First-principles data

Crystal	Case	Functional	Remark	Retained spectral weight (unfolded band, Fermi surface) [%]	Relative Si weight in the band's Fermi-surface states [%]	Fraction of the band on the replaced host atom prior to doping, at the Fermi surface [%]
AlAs (F-43m) with Si on 6.25% of the As sites (1.4×10²¹ cm⁻³)	periodic array of neutral dopants, at the undoped r2SCAN lattice, no spin-orbit coupling	TASK on r²SCAN geometries	not checked against measurements	63	16	5.2
GaP (space group F-43m) doped with Si to 1.5×10²¹ cm⁻³ (6.25% substitution of P)	periodic array of neutral dopants, at the undoped r2SCAN lattice, no spin-orbit coupling	LAK on r²SCAN geometries	not checked against measurements	67	11	4.5